crystal	symmetry	system	method	remark	result	experimental value
monoclinic SnIn4	C2/m, no. 12	-	r2SCAN	-	density of states within about 0.4 eV of the Fermi energy 0.440 states/eV per atom	-
chalcopyrite-type ZnSiP2	-	Ru on the Zn site (RuZn), 6.25% Ru-doped	HSE06	doubtful	calculated largest spacing between adjacent energy levels near the Fermi level 0.990 eV	undoped ZnSiP2 (I-42d): band gap = 2.08 eV (300 K, pseudodirect, reflectance spectra)
tetragonal GaAu4La2Si3	P-4m2, no. 115	neutral La vacancy (VLa), supercell size: 30 atoms	optB86b-vdW	-	density of states within about 0.4 eV of the Fermi energy 0.420 states/eV per atom	-
monoclinic Pb3SSe2	P21/m, no. 11	(010)-oriented surface, 8.5 Å thick	r2SCAN	-	calculated band gap 1.49 eV	-
tetragonal VK3O4	I-42m, no. 121	(100)-oriented surface, 13.9 Å thick	PBEsol	-	electron affinity 1.82 eV	-
orthorhombic Ta2YN4	Cmcm, no. 63	As on the N site (AsN) (next to 3 Ta and 2 Y), 1/24 substitution	OFR2	-	density of states within about 0.4 eV of the Fermi energy 0.180 states/eV per atom	-
Cr3Co5	Cmmm	-	r2SCAN	doubtful	bulk modulus B 148 GPa	-
monoclinic Sn3GeSSe7	Cm, no. 8	-	HSE06+D3(BJ)	-	calculated largest spacing between adjacent energy levels near the Fermi level 0.953 eV; calculated ε(lowest unoccupied) − ε(highest occupied) 0.953 eV	-
cubic Pt7Ir	Fm-3m, no. 225	neutral Ir vacancy (VIr), Pt-rich case, periodic cell with 32 atoms	PET-OMAD-S (machine-learned potential)	-	E_form 1.16 eV	-
hexagonal Rh3W	P63/mmc, no. 194	Mg on the W site (MgW), 1/6 substitution	HSE06	-	density of states within about 0.4 eV of the Fermi energy 0.506 states/eV per atom	-
rhombohedral SrB2PtO6	R-3, no. 148	Co on the B site (CoB), 1/8 substitution	optB86b-vdW	-	total spin moment per cell 0.000 Bohr magnetons; maximum site-projected spin moment 0.000 Bohr magnetons	-
γ-Ni2SiO4	-	W on the Ni site (WNi), 12.5% W-doped	BEEF-vdW	doubtful: the moment doesn't fit the electron count, so bands are partly filled on this k-mesh	total spin moment per cell 14.62 Bohr magnetons; maximum site-projected spin moment 1.617 Bohr magnetons	-
hexagonal AlZn2Pt	P63/mmc, no. 194	Ge on the Al site (GeAl), 1/8 substitution	AM05	doubtful: it includes the strain energy of another functional's geometry	substitutional energy 0.70 eV	-
hcp Co	P63/mmc	-	PBEsol	doubtful	total magnetic moment per atom 1.55 Bohr magnetons per atom	saturation moment per atom = 1.72 μB (extrapolated to 0 K)
rhombohedral SnAg3Mg4	R-3m, no. 166	(11-20)-oriented surface, 4.7 Å thick	HSEsol	-	density of states within about 0.2 eV of the Fermi energy 0.301 states/eV per atom	-
AuCa6Sb2	-	thin film exposing the (10-10) face, about 14 Å thick, orientation given in the ordered crystal's axes, with barium in place of the outermost calcium	r2SCAN	-	calculated band gap 0.00 eV	-